1. H-terminated Si(001)-(2×1) under −1.5% in-plane strain, neutral Te atom on Si's site, in-plane supercell area 2.29 nm²: r2SCAN+rVV10 (remark: this method missed its lab check) segregation energy from layer 9 to the surface layer, negative if favorable -0.87 eV, segregation energy from the ninth to the second atomic layer, negative if favourable -0.34 eV, ΔE(9→3) between dimer rows, negative when favorable 0.05 eV, energy of the atom in the fourth layer between the dimer rows relative to the ninth layer -0.06 eV, E(layer 4, under a dimer row) − E(layer 9) 0.22 eV, layer-9-to-layer-6 segregation energy, negative values favour segregation 0.02 eV
2. monoclinic HfO2, S-for-O substitution next to a Ti-for-Hf substitution, charge +2, on the O site with 3 Hf at 2.04 to 2.14 Å, atom: O with 1 S at 1.68 Å, 1 Ti at 2.19 Å and 2 Hf at 2.22 to 2.26 Å, 1.7 Å from the defect: PBEsol ΔSCF on r2SCAN geometries (remark: such values missed their lab check) O 1s BE shift referenced to the same crystallographic site in the pristine host 2.29 eV, ΔEB(O 1s) relative to the perfect-crystal O site average 2.06 eV
3. substitutional Be on the Ni site in amorphous Ni55W45, unweighted average over sites: PBEsol on r2SCAN geometries (remark: not checked against measurements; a learned potential made the glass; only 2 sites gave a value; sites were chosen for an easy hop of the host's atom) binding energy with an adjacent nickel vacancy, positive when binding is favorable -0.06 eV, migration barrier into a neighboring Ni vacancy 1.03 eV
4. transition state of the gas-phase protolysis Si(CH3)2(N(CH3)2)(NH2) + NH3 → Si(CH3)(N(CH3)2)(NH2)2 + CH4, on the S = 0 spin surface: ωB97X-D3(BJ) distance between the Si and C atoms of the bond being broken 2.42 Å, order of the breaking silicon-carbon bond from Mayer analysis 0.54, distance between the H and N atoms of the bond being broken 1.15 Å, order of the breaking hydrogen-nitrogen bond from Mayer analysis 0.60, length of the forming Si–N bond 1.88 Å, Mayer bond order between the bond-forming Si and N atoms 0.72
5. 6-atom nickel cluster supported on β-Si3N4(10-10) bearing 4.5 NH2 and 4.5 NH per square nanometre, most stable configuration found, no reaction with the surface: GGA-PBEsol (remark: the same calculation in r2SCAN+rVV10 missed its lab check; may include a change of the surface itself; an atom lies within the surface) average adatom–adatom binding energy per atom of the cluster, isolated-adatom reference (positive = attractive) 0.99 eV
6. Si (space group No. 227), Ta substituting for Si at the interstitial-type Frank partial, Burgers vector 1/3⟨111⟩, line along ⟨110⟩, fault plane (111), core structure: 5/7 ring, with every atom fourfold, one defect per 15.4 Å of line: HSE06 on r2SCAN geometries (remark: not checked against measurements) most stable charge state at the dislocation core with the Fermi level at mid-gap 0.00 e, stable q (bulk site, EF − EV = Eg/2) 0.00 e, Fermi level above the bulk VBM at which the defect at the core changes between charge states +1 and 0 0.29 eV, +1/0 charge-state transition energy in the bulk crystal, away from the dislocation, referenced to the bulk valence band edge 0.36 eV, 0/-1 charge-state transition energy in the bulk crystal, away from the dislocation, referenced to the bulk valence band edge 0.81 eV
7. hydrogen interstitial defect in amorphous In-Ga-Zn oxide of metal composition In:Ga:Zn = 4:1:1, independent structural model 6 with 174 atoms: r2SCAN + transition-state theory (remark: a learned potential made the glass; not checked against measurements) hydrogen/deuterium diffusion coefficient ratio, DH/DD, at 100 °C 1.5, hydrogen/deuterium diffusion coefficient ratio, DH/DD, at 200 °C 1.4, hydrogen/deuterium diffusion coefficient ratio, DH/DD, at 300 °C 1.4
8. Al-site Ru in the Σ5 (210)/[001] symmetric tilt GB of RuAl with the CsCl structure, areal solute density 2.51 atoms/nm²: PBEsol + Landauer transport (remark: the same calculation in r2SCAN missed its lab check on pure metals' clean boundaries; the functionals differ on the solute's moment; may not be converged; its magnetic state is unsure) specific resistance, ↑ spin channel only 3.70 fΩ m², spin-down RA product 3.70 fΩ m²